r²SCAN run on BP0.476As0.524O4 (I-4), random alloy finished: V/N = 11 Å³/atom
r²SCAN with HSE06 band edges run on WYN3 (C2/c) finished: p-type limit of EF − EV = 1.38 eV, n-type pinning energy below the conduction band minimum = -0.23 eV
r²SCAN with HSE06 band edges run on WSc2O6 (P4_2/mnm), substitutional chlorine on the oxygen site (Cl(O)), Wyckoff position 4f (0.29, 0.29, 0) (remark: further charges may be stable) finished: unpaired-electron count n_unp at a net charge of +1 = 0.00, unpaired-electron count n_unp at a net charge of 0 = 1
r²SCAN+rVV10 run on Cd4BeTe5 (I-4), (110) surface, ending in half a plane of Te over Cd, from the bulk band edges finished: conduction band minimum below the vacuum level = 4.3 eV
r²SCAN run on CuCaBaF6(010) surface (Imma), half a plane of F termination above BaCaF2, from the bulk band edges finished: conduction band minimum below the vacuum level = 4.8 eV
HSE run on 2H-SiC, substitutional nitrogen on the carbon site (N(C)) (remark: further charges may be stable) finished: (+1/0) CTL above the VBM = 3.11 eV, donor ionization energy (+1/0) = 0.05 eV [experiment: SiC (4H, P63mc): defect level below the conduction band = 55 meV, or 0.055 eV (for N, donor)]
r²SCAN run on Al8C3N4 (R-3m), neutral carbon vacancy (V(C)), Wyckoff 6c, x = 0, y = 0, z = 0.19, carbon-rich finished: defect formation energy = 0.1 eV
r²SCAN run on BaSrCu2O4 (Amm2), (100) surface, ending in SrCuO2 over BaCuO2, from the bulk band edges finished: ionization potential = 4.1 eV